{"formula": "gallium arsenide (GaAs)", "sg": "P63mc", "case": "lattice parameters set to InAs values", "experiment": "unstrained GaAs (F-43m): Poisson's ratio = 0.25, longitudinal speed of sound = 5150 m/s, transverse speed of sound = 3.35 km/s (single crystal, 300 K, piezoelectrically active shear mode), Debye temperature = 344 K (0 K)", "xc": "PET-OMAD-S (machine-learned potential)", "elastic constant C44 [GPa]": 25.86, "Poisson's ratio (Hill average)": 0.028, "longitudinal speed of sound in a polycrystal [km/s]": 3.669, "transverse speed of sound in a polycrystal [km/s]": 2.557, "elastic Debye temperature [K]": 271.5}